Simulation summary

With DFT (PBEsol), we obtain for the (11-20) surface of MnFePt (P3m1) (3.9 Å film) (remark: doubtful) a density of states N(E) averaged over approximately E<sub>F</sub> ± 0.2 eV of 1.638 states/eV per atom. Calculations on the (10-10) surface of hcp Ir (P63/mmc) (14.1 Å film) with WC yield a density of states N(E) averaged over approximately E<sub>F</sub> ± 0.2 eV of 1.307 states/eV per atom.